Computed values

We ran optB88-vdW on monoclinic ordered MoS1.5Te0.5 (#6) and found that its harmonic mean of the directional hole effective masses is 1.025 m0.
We ran TASK on Rb2Na2MgZn3P4 (Fmm2) (remark: doubtful) and found that its harmonic mean of the directional hole effective masses is 0.590 m0.